Simulation summary

Crystal & System & Functional & Remark & Ta 4f7/2 core-level shift with respect to the substrate line [eV] \\
\hline
distorted cubic TaN(100) without adsorbates & surface Ta atom (bonded to 5 N and H, and to C of the adsorbate; 0.7 Å below the adsorbate-free surface's top heavy atom; one of 2 alike) beside intact adsorbed InMe3, coverage 0.65 per nm² & RPBE ΔSCF on r2SCAN+rVV10 geometries & its lab check passed, but had no case like this; the thin slab distorts; the surface is metastable, as it has a lower form; the slab is probably too thin, so it may be 0.4 eV off; at best metastable, as a reacted form is lower & -0.08 \\